DFT results

With r²SCAN molecular dynamics, we obtain for the recoil ejection of SiCl2 from the surface of initially bare Si(100), with buckled dimers (p(2×2)), then modified (added Cl: 8.5 per nm²) (kick along the outward normal to the group SiCl2 as a whole, which has 2 Si-Si bonds to the surface and whose Si lies 3.57 Å below the highest atom, 1.18 nm² cell at 0 K, one trajectory after a recoil of 6.226 eV) a pull-back force on SiCl2 at 401.81 fs of 0.01 eV/Å, a pull-back force on SiCl2 at 489.25 fs of -0.06 eV/Å and a pull-back force on SiCl2 at 572.72 fs of 0.02 eV/Å.